Q: What does DFT-PBEsol give for a neutral Ir vacancy (V_Ir) in tetragonal Zr2IrNi3Si4 (P-4m2, No. 115) (40-atom cell)?
A: The near-Fermi-level density of states (DOS, window half-width ≈ 0.4 eV) is 0.398 states/eV per atom.

Task: estimate the WC result for a (001) slab of tetragonal Al2MoO6 (P4_2/mnm, No. 136) (17.1 Å film).
Answer: ionization potential 5.10 eV

Q: What does DFT-PBEsol give for tetragonal Mn4Ir2Co4CuAuAl4 (I-42m, No. 121)?
A: The volume is 12.5 Å3/atom.

Q: What does DFT-r2SCAN give for the neutral Zr self-interstitial (Zr_i) in tetragonal HfZr2Cu (P4/mmm, No. 123) (32-atom cell)?
A: The maximum host-atom displacement is 2.280 Å.

Task: estimate the DFT-PBEsol result for tetragonal DyAu2Al2 (P4/nmm, No. 129).
Answer: volume 19.4 Å3/atom

Q: What does GAM give for a neutral O vacancy (V_O) (3-fold site) in rhombohedral ZnBi2MnO6 (R3, No. 146) (30-atom cell) (remark: doubtful: the moment doesn't fit the electron count, so bands are partly filled on this k-mesh)?
A: The total spin moment m_s of the cell is 9.604 μ_B and the maximum atom-resolved spin moment is 3.580 μ_B.

Task: estimate the DFT-HSE06 result for a (100) slab of tetragonal barium thioaluminate (P4/nbm, No. 125) (3.8 Å film).
Answer: ionization potential 6.51 eV

Task: estimate the DFT-r2SCAN result for a (001) slab of monoclinic Ti2RhS4 (C2/m, No. 12) (10.4 Å film).
Answer: E_vac − E_F 5.23 eV

Q: What does EV93 give for triclinic La3Pt3Ge (P-1, No. 2)?
A: The near-Fermi-level density of states (DOS, window half-width ≈ 0.4 eV) is 0.755 states/eV per atom.

Q: What does optB86b-vdW give for a neutral vanadium vacancy (Vac_V) (site 3 of 3) in orthorhombic V3Cr3Mn2 (Pmmm, No. 47) (32-atom cell)?
A: The near-Fermi-level density of states (DOS, window half-width ≈ 0.4 eV) is 0.804 states/eV per atom.

Q: What does DFT (LDA) give for a (11-20) slab of trigonal MgZn3Te4 (P3m1, No. 156) (4.3 Å film)?
A: The EA is 2.96 eV.

Task: estimate the PET-OMAD-S (machine-learned potential) result for trigonal RbCdBiCl6 (P312, No. 149).
Answer: Voigt–Reuss–Hill shear modulus 4.68 GPa, isotropic Young's modulus in the Voigt–Reuss–Hill (VRH) scheme 12.55 GPa, single-crystal elastic constant C11 27.15 GPa, single-crystal elastic constant C12 16.86 GPa, single-crystal elastic constant C13 9.89 GPa and single-crystal elastic constant C33 11.09 GPa